Simulation summary

| compound | case | method | remark | result |
|---|---|---|---|---|
| [Ni(H$_{2}$O)$_{6}$]²⁺ + Cl⁻ = [NiCl(H$_{2}$O)$_{5}$]⁺ + H$_{2}$O in aqueous solution | - | PBE0-D3(BJ)/SMD//B3LYP-D4 with 12 explicit outer waters | the same calculation in ωB97M-V/SMD missed its lab check; the method's mean absolute error on like measurements is 2.2 log units | log10 of the complex formation constant at 25 °C 0.1 |
| reaction [Cu(H$_{2}$O)$_{6}$]²⁺ + C$_{2}$H$_{3}$O$_{3}$⁻ ⇌ [Cu(C$_{2}$H$_{3}$O$_{3}$)(H$_{2}$O)$_{4}$]⁺ + 2 H$_{2}$O in aqueous solution | ligand, in any protonation state: glycolate | ωB97M-V/C-PCM//B3LYP-D4 with no outer waters | the same calculation in ωB97M-V/SMD missed its lab check | log10 of the complex formation constant at 25 °C 11.8 |
| reaction [In(H$_{3}$SiO$_{4}$)(H$_{2}$O)$_{5}$]²⁺ + H$_{3}$SiO$_{4}$⁻ ⇌ [In(H$_{3}$SiO$_{4}$)$_{2}$(H$_{2}$O)$_{4}$]⁺ + H$_{2}$O in aqueous solution | ligand, in any protonation state: silicate | r2SCAN-D4/SMD//B3LYP-D4 with 12 explicit outer waters | the same calculation in ωB97M-V/SMD missed its lab check; the method's mean absolute error on like measurements is 1.9 log units | log10 of the complex formation constant at 25 °C 2.9 |
| C$_{2}$H$_{3}$N binding to [Cu(H$_{2}$O)$_{6}$]²⁺ in water (giving [Cu(C$_{2}$H$_{3}$N)(H$_{2}$O)$_{5}$]²⁺ + H$_{2}$O) | ligand, in any protonation state: acetonitrile | ωB97M-V/SMD//B3LYP-D4 with no outer waters | this method missed its lab check; the method's mean absolute error on like measurements is 8.1 log units | log10 of the complex formation constant at 25 °C 0.1; standard molar Gibbs energy of reaction at 25 °C -0.4 kJ mol⁻¹ |
| aqueous 1:1 reaction of [Al(H$_{2}$O)$_{6}$]³⁺ with the CO$_{3}$²⁻ anion yielding [Al(HCO$_{3}$)(OH)(H$_{2}$O)$_{4}$]⁺ plus H$_{2}$O | ligand, in any protonation state: carbonate | LC-ωPBE-D3(BJ)/SMD//B3LYP-D4 with no outer waters | the same calculation in ωB97M-V/SMD missed its lab check; the method's mean absolute error on like measurements is 8.8 log units | log10 of the complex formation constant at 25 °C 28.9 |
| reaction [Ni(H$_{2}$O)$_{6}$]²⁺ + C$_{6}$H$_{5}$O$_{7}$³⁻ ⇌ [Ni(C$_{6}$H$_{5}$O$_{7}$)(H$_{2}$O)$_{3}$]⁻ + 3 H$_{2}$O in aqueous solution | ligand, in any protonation state: citrate | ωB97M-V/C-PCM//B3LYP-D4 with no outer waters | the same calculation in ωB97M-V/SMD missed its lab check | log10 of the complex formation constant at 25 °C 31.5 |
| formation of [Co(C$_{2}$O$_{4}$)$_{2}$(H$_{2}$O)$_{2}$]²⁻ from [Co(C$_{2}$O$_{4}$)(H$_{2}$O)$_{4}$] and C$_{2}$O$_{4}$²⁻ with release of 2 H$_{2}$O in aqueous solution | ligand, in any protonation state: oxalate | PBE0-D3(BJ)/SMD//B3LYP-D4 with no outer waters | the same calculation in ωB97M-V/SMD missed its lab check; the method's mean absolute error on like measurements is 8.8 log units | log10 of the complex formation constant at 25 °C 9.4 |
| complex formation step NH$_{3}$ + [In(NH$_{3}$)$_{5}$(H$_{2}$O)]³⁺ ⇌ [In(NH$_{3}$)$_{6}$]³⁺ + H$_{2}$O in aqueous medium | - | ωB97M-V/SMD//B3LYP-D4 with 12 explicit outer waters | this method missed its lab check; the method's mean absolute error on like measurements is 1.8 log units | log10 of the complex formation constant at 25 °C 1.8; standard molar Gibbs energy of reaction at 25 °C -10.4 kJ mol⁻¹ |
| C$_{3}$H$_{3}$N$_{2}$⁻ binding to [Co(H$_{2}$O)$_{6}$]³⁺ in water (giving [Co(C$_{3}$H$_{4}$N$_{2}$)(OH)(H$_{2}$O)$_{4}$]²⁺ + H$_{2}$O) | ligand, in any protonation state: pyrazole | r2SCAN-D4/SMD//B3LYP-D4 with 12 explicit outer waters | the same calculation in ωB97M-V/SMD missed its lab check; the method's mean absolute error on like measurements is 1.9 log units | log10 of the complex formation constant at 25 °C 19.1 |
| aqueous binding of C$_{3}$H$_{2}$O$_{4}$²⁻ to [Sn(H$_{2}$O)$_{5}$]²⁺ yielding [Sn(C$_{3}$H$_{2}$O$_{4}$)(H$_{2}$O)$_{2}$] + 3 H$_{2}$O | ligand, in any protonation state: malonate | ωB97M-V/SMD//B3LYP-D4 with 12 explicit outer waters | this method missed its lab check; the method's mean absolute error on like measurements is 1.8 log units | log10 of the complex formation constant at 25 °C 4.7; standard molar Gibbs energy of reaction at 25 °C -26.7 kJ mol⁻¹ |
| solution-phase binding step F⁻ + [GaF$_{4}$(H$_{2}$O)$_{2}$]⁻ ⇄ [GaF$_{5}$(H$_{2}$O)]²⁻ + H$_{2}$O (solvent: water) | - | PBE0-D3(BJ)/SMD//B3LYP-D4 with 12 explicit outer waters | the same calculation in ωB97M-V/SMD missed its lab check; the method's mean absolute error on like measurements is 2.2 log units | log10 of the complex formation constant at 25 °C -3.0 |
| BiF$_{2}$(H$_{2}$O)$_{5}$+ + F- = BiF$_{3}$(H$_{2}$O)$_{2}$ + 3 H$_{2}$O (aqueous) | - | ωB97M-V/SMD//B3LYP-D4 with no outer waters | this method missed its lab check; the method's mean absolute error on like measurements is 8.1 log units | log10 of the complex formation constant at 25 °C 20.0; standard molar Gibbs energy of reaction at 25 °C -114.2 kJ mol⁻¹ |
| displacement of 2 H$_{2}$O from aqueous [In(H$_{2}$O)$_{6}$]³⁺ by one C$_{6}$H$_{4}$NO$_{2}$⁻ anion to form [In(C$_{6}$H$_{4}$NO$_{2}$)(H$_{2}$O)$_{4}$]²⁺ | ligand, in any protonation state: picolinate | r2SCAN-D4/SMD//B3LYP-D4 with no outer waters | the same calculation in ωB97M-V/SMD missed its lab check; the method's mean absolute error on like measurements is 8.8 log units | log10 of the complex formation constant at 25 °C 17.3 |
| reaction [Zn(H$_{2}$O)$_{6}$]²⁺ + C$_{3}$H$_{3}$N$_{2}$⁻ ⇌ [Zn(C$_{3}$H$_{4}$N$_{2}$)(OH)(H$_{2}$O)$_{3}$]⁺ + 2 H$_{2}$O in aqueous solution | ligand, in any protonation state: imidazole | PBE0-D3(BJ)/SMD//B3LYP-D4 with 12 explicit outer waters | the same calculation in ωB97M-V/SMD missed its lab check; the method's mean absolute error on like measurements is 2.2 log units | log10 of the complex formation constant at 25 °C 13.6 |
| aqueous ligand substitution [In(H$_{2}$O)$_{6}$]³⁺ + C$_{10}$H$_{8}$N$_{2}$ → [In(C$_{10}$H$_{8}$N$_{2}$)(H$_{2}$O)$_{4}$]³⁺ + 2 H$_{2}$O | ligand, in any protonation state: 2,2′-bipyridine | ωB97M-V/SMD//B3LYP-D4 with no outer waters | this method missed its lab check; the method's mean absolute error on like measurements is 8.1 log units | log10 of the complex formation constant at 25 °C 12.0; standard molar Gibbs energy of reaction at 25 °C -68.4 kJ mol⁻¹ |
| the aqueous equilibrium [Ni(H3SiO4)(H2O)5]⁺ + H3SiO4⁻ ⇌ [Ni(H3SiO4)2(H2O)4] + H2O | ligand, in any protonation state: silicate | PBE0-D3(BJ)/SMD//B3LYP-D4 with no outer waters | the same calculation in ωB97M-V/SMD missed its lab check; the method's mean absolute error on like measurements is 8.8 log units | log10 of the complex formation constant at 25 °C 7.7 |